When cubic Cu$_{2}$HfIn (space group Fm$\bar{3}$m) is calculated with r2SCAN meta-GGA, the product of λ and the phonons' mean square energy in r2SCAN is 56 meV² and the logarithmic mean energy of the phonons that couple in r2SCAN is 11.8 meV.